| Compound | Case | Theory | Remark | Average C nearest-neighbor distance [Å] | Shift of C away from its nominal lattice site [Å] | Mean undoped-host bond length at the substitution site [Å] | Mean linear eigenstrain of the cell [%] | Strain along the c axis if the cell were allowed to relax [%] | Linear strain transverse to c on releasing the cell constraint [%] |
|---|---|---|---|---|---|---|---|---|---|
| C-doped Si3Ge (P-4m2, 0.521% of Si sites substituted, 1.9×10²⁰ cm⁻³) | ordered alloy, periodic array of neutral dopants, site beside 4 Si, at the undoped r2SCAN lattice, site symmetry -42m | r²SCAN | not checked against measurements; another form is close in energy, and other methods may prefer it | 2.021 | 0.00 | 2.362 | -0.159 | -0.153 | -0.163 |